Computed values

HSE12s predicts that a sheet of NbSe2IBr (space group P-1) (4 layers) (remark: doubtful) has a hole effective mass mh* harmonically averaged over directions of 1.984 m₀.
PBEsol predicts that the cesium rubidium lead bromide CsRbPb2Br6 (space group P4/mmm, #123) has a hole effective mass mh* harmonically averaged over directions of 0.134 m₀ and a mixing energy relative to CsPbBr3 and RbPbBr3 in the Pm-3m structure of -0.040 meV per atom.
LDA gives Ca4N2ClI (space group R-3m, #166) a hole effective mass mh* harmonically averaged over directions of 0.524 m₀.
MS-PBEl predicts that the francium magnesium sulfide Fr2MgS2 (space group Ibam, #72) has a hole effective mass mh* harmonically averaged over directions of 1.713 m₀.
PBEsol gives CaMgNi3O8 (space group Cm) (remark: doubtful) a hole effective mass mh* harmonically averaged over directions of 6.560 m₀.
WC gives the barium lead calcium telluride Ba3PbCa4Te8 (space group I4/mmm, #139) a hole effective mass mh* harmonically averaged over directions of 0.384 m₀.
WC predicts that the molybdenum bismuth fluoride MoBiF6 (space group R-3, #148) (remark: doubtful) has a hole effective mass mh* harmonically averaged over directions of 1.400 m₀.
r²SCAN gives Hf3ZrO8 (space group Pm) a hole effective mass mh* harmonically averaged over directions of 1.091 m₀, a median optical excitation energy of 9.180 eV and a mixing energy relative to HfO2 and ZrO2 in the Pnma structure of 0.828 meV per atom.
r²SCAN+D3(BJ) predicts that AlGaS2F2 (space group Pm, #6) has a hole effective mass mh* harmonically averaged over directions of 1.939 m₀ and a mixing energy relative to GaSF and AlSF in the P3m1 structure of 0.697 meV per atom.
r²SCAN gives Ba4Li3AgHf2S10 (space group P1, #1) a hole effective mass mh* harmonically averaged over directions of 0.831 m₀.
HLE16 gives RbNaMgO2 (space group C2/c) a hole effective mass mh* harmonically averaged over directions of 6.238 m₀.
PBEsol gives Ag2ZnBr4 (space group P-42m) a hole effective mass mh* harmonically averaged over directions of 0.794 m₀, a shear modulus (VRH average) of 5.00 GPa, an aggregate Young's modulus Y (VRH) of 13.60 GPa, a C11 of 21.50 GPa, a C12 of 10.62 GPa and a C13 of 16.08 GPa.